DFT results

Calculations on the first transition state in the aqueous cleavage of the Si-O bond of Si(OH)2-O in the ring Si(OH)2O(SiH2O) (a cluster model of strained SiO2) by water (helped by NH3) (3 further explicit waters, etchant at 1 mol/L, associative path; at this point: Si-O forms and H transfer) with B3LYP-D4/C-PCM yield an internuclear distance of the scissile Si–O bond to the leaving group of 1.699 Å, a magnitude of the imaginary vibrational frequency of 88 1/cm, an internuclear distance of the nascent Si–O bond of 2.453 Å and a ∠(incoming group···central atom–leaving group) of 79 degrees.